First-principles data

* cubic InP (F-43m, No. 216), magnesium dopant on an indium site (Mg<sub>In</sub>): DD-RSH-CAM nearest-neighbor Mg-P distance (charge state -1) 2.50 Å, Mg off-site displacement, q = -1 0.05 Å
* Ce-doped polar orthorhombic ZrO<sub>2</sub> (Pca2₁) with Ce on 6.25% of cation sites, film constrained in plane to the (001) net of the polar phase, biaxially strained by 0%, own lowest-energy orientation, alloy modeled by one Zr<sub>30</sub>Ce<sub>2</sub>O<sub>64</sub> SQS: r2SCAN+rVV10 effective coordination number of Ce 6.7, average bond length l<sub>av</sub> of Ce 2.266 Å, effective coordination number of Zr 6.7, average bond length l<sub>av</sub> of Zr 2.149 Å, effective coordination number of O 3.4, average bond length l<sub>av</sub> of O 2.153 Å
* α-quartz SiO<sub>2</sub> (P3<sub>2</sub>21, No. 154), magnesium-carbon pair (Mg<sub>Si</sub>–C<sub>O</sub>), charge 0, spin 1, about C1 symmetry, nucleus: O with 2 Si at 1.62 Å, 2.97 Å from the atom with the most spin: HSE06 (remark: the ground state is unsure) PAW-sphere p spin population of the atom 0.009 electrons
* loss of the cyclo-CCHCHCHCHCH ligand from Mo(cyclo-CCHCHCHCHCH)(C<sub>6</sub>H<sub>6</sub>)* to the Mo(321) surface, leaving Mo(C<sub>6</sub>H<sub>6</sub>)*: r2SCAN+rVV10//rev-vdW-DF2 (remark: this method puts whole depositions too far uphill) reaction energy with each species adsorbed separately -0.20 eV
* the aqueous reaction CH3C(O)OOH + GeH(OH)(SiH3)2 → CH3COOH + GeH(OH)(SiH3)(OSiH3), undissociated molecules at 1 mol/L in pure water, no explicit solvent: LC-ωPBE-D3(BJ)/SMD//B3LYP-D4 (remark: checked against only a few measurements) Gibbs free energy change for the reaction at 25 °C -445.3 kJ/mol
* amorphous InGaZnO<sub>4</sub>, In atom (bonded to 5 O; 3.49 Å from the defect) at interstitial H (charge -1; as H on metal; nearest metals Zn at 1.7 Å, Zn at 1.7 Å, Ga at 2.8 Å, Zn at 3.4 Å and Ga at 3.5 Å): HSE06 on r2SCAN geometries (remark: such values missed their lab check, which had only other elements; a learned potential made the glass; usually not the lowest form at this charge; includes a lasting rearrangement of the glass) ¹¹⁵In quadrupolar coupling constant C_Q 282 MHz
* As dangling bond (backed by three Ga) with added H near the interface of HfO2 on GaAs(110), 0.9 Å into the GaAs from interface 1, its upper (110) face against HfO<sub>2</sub>: HISS (remark: one site in one model; a lower structure may be missing; not checked against measurements) H binding energy E<sub>b</sub> (free-atom reference, E<sub>F</sub> at the GaAs VBM, positive = bound) 2.59 eV, energy released on binding a free H atom with the Fermi level in the middle of the GaAs band gap 1.78 eV, energy released on binding a free H atom with the Fermi level at the bottom of the GaAs conduction band 0.97 eV
* beta-ZrI<sub>2</sub>: optB88-vdW//rev-vdW-DF2 (remark: not checked against measurements) Δ<sub>f</sub>H at T = 298 K, harmonic, referenced to Zr(s) + I2(g) at p(I2) = 1 bar -1.224 eV atom⁻¹
* amorphous mixed oxide of indium, gallium and zinc in the atomic proportions 5:1:6, O atom (bonded to 3 In; to 4 In without the defect; 2.69 Å from the defect) at an O vacancy (charge 0; the missing O was bonded to 1 In, 1 Ga and 1 Zn; nearest metals Ga at 1.5 Å, Zn at 1.7 Å, In at 2.4 Å, Zn at 3.2 Å and In at 3.7 Å): HSE06 on r2SCAN geometries (remark: such values missed their lab check; a learned potential made the glass) ¹⁷O quadrupolar coupling constant C_Q 5.42 MHz
* 4H-SiC (P6<sub>3</sub>mc, No. 186), oxygen-phosphorus pair (O<sub>i</sub>–P<sub>C</sub>), most stable configuration of each charge state: r2SCAN (remark: not checked against measurements) trace of the relaxation volume tensor for q = -1, E<sub>F</sub> at the VBM 22.3 Å³, relaxation volume ΔV<sub>rel</sub> of the -1 charge state, Fermi energy at the conduction band edge 21.9 Å³, sensitivity of the defect formation energy to biaxial tensile strain in the (001) plane, charge state -1, electron chemical potential at the VBM -529 meV/%, dE_f/dε for uniaxial stress ∥ [100] (ε > 0 in tension, q = -1, E<sub>F</sub> = E<sub>VBM</sub>, min. over orientations) -216 meV/%, upper limit over orientations of the formation energy vs. tensile strain slope, uniaxial stress along [100], charge -1, Fermi energy at the valence band edge -203 meV/%
* wurtzite Al<sub>0.75</sub>Sc<sub>0.25</sub>N doped with 8.33% Gd on the cation sites, fully relaxed Al<sub>32</sub>Sc<sub>12</sub>Gd<sub>4</sub>N<sub>48</sub> supercell, one special quasi-random structure: r2SCAN+rVV10 (remark: this method missed its lab check) kt² 16.5 %
* corundum (Al<sub>2</sub>O<sub>3</sub>), silicon dopant on an aluminum site (Si<sub>Al</sub>), charge 0, spin 1/2, about C3 symmetry, nucleus: Al with 6 O at 1.85 to 1.97 Å, 3.14 Å from the atom with the most spin, mean of 3 alike: r2SCAN on HSE06 geometries (remark: this charge is never the stable one; the isotropic part lacks core polarization) isotropic component of the aluminum-27 hyperfine interaction 7.72 MHz, ²⁷Al anisotropic hyperfine constant b (A∥ = a + 2b) 0.56 MHz